We ran r2SCAN shifted to the HSE06 gap on HfCrAgS₄ in P2, #3 and found that its index of refraction at 589 nm almost perpendicular to the ab-plane is 3.11, its RI at 589 nm (along b) is 3.33 and its n (λ = 589 nm, E at 10° to a) is 3.58.

When MoFeCs₂S₄ in Fddd, #70 is calculated with r2SCAN+rVV10 shifted to the HSE06 gap, the refractive index n along [100] at λ = 589 nm is 2.21, the RI at 589 nm (along b) is 2.14 and the refractive index n in the crystallographic c direction at λ = 589 nm is 2.14.